Simulation summary

monoclinic UH₈C₁₄O₆ in C2/m, no. 12 was studied in r2SCAN+rVV10 (remark: elastically unstable), where its density equals 2.63 g/cm³. Within r2SCAN+U, Co<sub>2</sub>As<sub>2</sub>O<sub>7</sub> in #1 is found to have a density of 4.83 g/cm³. Eu<sub>2</sub>VO<sub>4</sub> in #12 was studied in r2SCAN+U, where its density equals 7.70 g/cm³. C<sub>10</sub>H<sub>5</sub>F<sub>5</sub>Fe in #11 was studied in r2SCAN+rVV10 (remark: elastically unstable), where its density equals 2.13 g/cm³. Within r2SCAN, Cu<sub>3</sub>PO<sub>4</sub> in #164 is found to have a density of 5.22 g/cm³. Within r2SCAN, Ba3Pt4In2 in C2/m is found to have a density of 9.82 g/cm³. Within r2SCAN, Co<sub>5</sub>Pd in #65 is found to have a density of 9.55 g/cm³. SbP<sub>2</sub>O<sub>6</sub> in #63 was studied in r2SCAN, where its density equals 3.72 g/cm³.